Calculations on ordered Mg₀.₁₂₅Zn₀.₈₇₅O in Cm, #8 with r2SCAN yield a total magnetic moment per atom of 0.00 μB per atom. With r2SCAN, we obtain for AlCu₂BS₄ in I-4, #82 a total magnetic moment per atom of 0.00 μB per atom. Calculations on CaAs₂ in Pna2₁, #33 with r2SCAN yield a total magnetic moment per atom of 0.00 μB per atom. With r2SCAN, we obtain for ordered Hf₀.₅Zr₀.₅O₂ in P2₁, #4 a total magnetic moment per atom of 0.00 μB per atom. Calculations on Nb₂ZrC₂ in R-3m, #166 with r2SCAN yield a total magnetic moment per atom of 0.00 μB per atom. With HSE06, we obtain for CrO₂ in Pnma, #62 a total magnetic moment per atom of 0.67 μB per atom. In experiments on CrO2 (P42/mnm), the saturation moment per atom is 0.69 μB (0 K). Calculations on Pd₅NaSi₂ in I4/mmm, #139 with r2SCAN yield a total magnetic moment per atom of 0.00 μB per atom. With r2SCAN+U+rVV10, we obtain for Ruddlesden–Popper Ti₂Sr₃O₇ a total magnetic moment per atom of 0.00 μB per atom. With r2SCAN+U, we obtain for Mn₅Sr₅O₁₃ in P4/m, #83 a total magnetic moment per atom of 0.00 μB per atom. Calculations on Hf₃Si₂ in P4/mbm, #127 with r2SCAN yield a total magnetic moment per atom of 0.00 μB per atom. Calculations on Ir₈Fe in I4/mmm, #139 with r2SCAN yield a total magnetic moment per atom of 0.20 μB per atom. Calculations on Ba5OS4 in I4 with r2SCAN yield a total magnetic moment per atom of 0.00 μB per atom.